CoC (space group P-3m1) was studied in r2SCAN+rVV10 (remark: the magnetic order is undecided), where its maximum local moment m_max equals 1.97 μB, its saturation magnetic polarisation J_s equals 1.15 T, its magnitude of the spin polarization at the Fermi level equals 41 % and its energetic preference for ferromagnetism over the lowest-lying alternative ordering equals 1 meV per magnetic atom.

Within DFT (r2SCAN), Ti2Mo3Al5 (space group R-3m) is found to have a maximum local moment m_max of 1.13 μB, a saturation magnetic polarisation J_s of 0.23 T, a magnitude of the spin polarization at the Fermi level of 20 % and an energetic preference for ferromagnetism over the lowest-lying alternative ordering of 4 meV per magnetic atom.

SrRuO(O2)2 (space group P4/mcc) was studied in DFT (r2SCAN), where its maximum local moment m_max equals 0.78 μB, its saturation magnetic polarisation J_s equals 0.00 T and its energetic preference for ferromagnetism over the lowest-lying alternative ordering equals -135 meV per magnetic atom.

Within hybrid DFT (HSE06), LiLa4MoRe2O12 (space group P-1) is found to have a maximum local moment m_max of 1.53 μB, a saturation magnetic polarisation J_s of 0.14 T and an energetic preference for ferromagnetism over the lowest-lying alternative ordering of -146 meV per magnetic atom.

Within HSE06+D3, VMoF8 (space group P2_1) (remark: the magnetic order is undecided) is found to have a maximum local moment m_max of 1.53 μB, a saturation magnetic polarisation J_s of 0.00 T and an energetic preference for ferromagnetism over the lowest-lying alternative ordering of 0.0 meV per magnetic atom.

Fe2AlSn (space group P4/nmm) was studied in DFT (r2SCAN) (remark: the magnetic order is undecided), where its maximum local moment m_max equals 2.77 μB, its saturation magnetic polarisation J_s equals 0.86 T, its magnitude of the spin polarization at the Fermi level equals 31 % and its energetic preference for ferromagnetism over the lowest-lying alternative ordering equals 2 meV per magnetic atom.

Sr2FeAuS4 (space group C2/c) was studied in DFT (r2SCAN), where its maximum local moment m_max equals 3.37 μB, its saturation magnetic polarisation J_s equals 0.00 T and its energetic preference for ferromagnetism over the lowest-lying alternative ordering equals -286 meV per magnetic atom.

Within r2SCAN+rVV10, LaNbF7 (space group P21) (remark: the magnetic order is undecided) is found to have a maximum local moment m_max of 0.46 μB, a saturation magnetic polarisation J_s of 0.00 T and an energetic preference for ferromagnetism over the lowest-lying alternative ordering of -1 meV per magnetic atom.